Formula & Case & Functional & Remark & Result \\
\hline
a-In-Zn-O (cation ratio In:Zn = 5:1) & In atom (bonded to 4 O and 1 H; to 5 O without the defect; 2.37 Å from the defect) at an O vacancy with one H 2.1 Å away (charge -1; as H on metal; the missing O was bonded to 3 In; the metals nearest to the vacant site are In at 1.7 Å, In at 1.8 Å, In at 2.2 Å, In at 3.6 Å and In at 3.9 Å) & LAK on r2SCAN geometries & such values missed their lab check, which had only other elements; a learned potential made the glass; the structure isn't a minimum in HSE06; metals trap two of the electrons, and in HSE06 such forms are almost never as stable as charge +1 & nuclear quadrupole interaction constant C_Q(¹¹⁵In) -342 MHz \\
amorphous In-Ga-Zn oxide (In:Ga:Zn = 3:2:1) & In atom (bonded to 6 O; 3.81 Å from the defect) at an O vacancy holding one H (charge -1; as H on metal; the missing O was bonded to 1 In, 1 Ga and 1 Zn; nearest metals Zn at 1.9 Å, Ga at 1.9 Å, In at 2.2 Å, Ga at 3.2 Å and In at 3.7 Å) & HSE06 on r2SCAN geometries & such values missed their lab check, which had only other elements; a learned potential made the glass; metals trap two of the electrons, and in HSE06 such forms are almost never as stable as charge +1 & nuclear quadrupole interaction constant C_Q(¹¹⁵In) 280 MHz \\
a-In-Zn-O (cation ratio In:Zn = 1:5) & In atom (bonded to 6 O; 3.77 Å from the defect) at interstitial H (charge -1; as H on metal; nearest metals Zn at 1.7 Å, Zn at 1.7 Å, Zn at 1.7 Å, Zn at 3.3 Å and Zn at 3.4 Å) & r2SCAN & such values missed their lab check, which had only other elements; a learned potential made the glass; usually not the lowest form at this charge & nuclear quadrupole interaction constant C_Q(¹¹⁵In) 178 MHz; EFG asymmetry parameter η 0.25 \\
amorphous In-Ga-Zn-O (In:Ga:Zn = 1:3:2) & In atom (bonded to 4 O; to 5 O without the defect; 2.34 Å from the defect) at an O vacancy (charge 0; the missing O was bonded to 2 In, 1 Ga and 1 Zn; nearest metals In at 1.8 Å, Zn at 1.9 Å, In at 2.3 Å, Zn at 3.2 Å and Ga at 3.2 Å) & HSE06 on r2SCAN geometries & such values missed their lab check, which had only other elements; a learned potential made the glass; includes a lasting rearrangement of the glass; the sign means little, as η is near 1 & nuclear quadrupole interaction constant C_Q(¹¹⁵In) 246 MHz \\
a-In$_{2}$O$_{3}$ & In atom (bonded to 5 O; to 6 O without the defect; 2.52 Å from the defect) at an O vacancy (charge +2; the missing O was bonded to 3 In; nearest metals In at 2.1 Å, In at 2.2 Å, In at 2.5 Å, In at 3.4 Å and In at 3.8 Å) & LAK on r2SCAN geometries & such values missed their lab check, which had only other elements; a learned potential made the glass & nuclear quadrupole interaction constant C_Q(¹¹⁵In) 272 MHz \\
a-In-Ga-O (cation ratio In:Ga = 2:1) & In atom (bonded to 5 O; to 6 O without the defect; 3.85 Å from the defect) at an O vacancy with one H 2.8 Å away (charge -1; as H on metal; the missing O was bonded to 2 In and 2 Ga; the metals nearest to the vacant site are In at 1.8 Å, Ga at 1.9 Å, In at 2.2 Å, Ga at 2.5 Å and Ga at 3.6 Å) & HSE06 on r2SCAN geometries & such values missed their lab check, which had only other elements; a learned potential made the glass; metals trap two of the electrons, and in HSE06 such forms are almost never as stable as charge +1; includes a lasting rearrangement of the glass & nuclear quadrupole interaction constant C_Q(¹¹⁵In) 386 MHz \\
a-In-Zn-O (cation ratio In:Zn = 2:1) & In atom (bonded to 6 O; 3.37 Å from the defect) at an O vacancy with one H 3.3 Å away (charge -1; as H on metal; the missing O was bonded to 3 In and 1 Zn; the metals nearest to the vacant site are In at 1.8 Å, In at 1.9 Å, In at 2.0 Å, In at 3.4 Å and In at 3.5 Å) & r2SCAN & such values missed their lab check, which had only other elements; a learned potential made the glass; metals trap two of the electrons, and in HSE06 such forms are almost never as stable as charge +1 & nuclear quadrupole interaction constant C_Q(¹¹⁵In) -192 MHz; EFG asymmetry parameter η 0.30 \\
amorphous In-Ga-Zn-O (In:Ga:Zn = 2:1:3) & In atom (bonded to 5 O and 1 H; to 6 O without the defect; 1.96 Å from the defect) at an O vacancy holding two H (charge 0; as two H on metals; the missing O was bonded to 3 In and 1 Zn; nearest metals In at 2.0 Å, In at 2.1 Å, Zn at 2.5 Å, In at 2.6 Å and Zn at 3.2 Å) & LAK on r2SCAN geometries & such values missed their lab check, which had only other elements; a learned potential made the glass & nuclear quadrupole interaction constant C_Q(¹¹⁵In) 100 MHz \\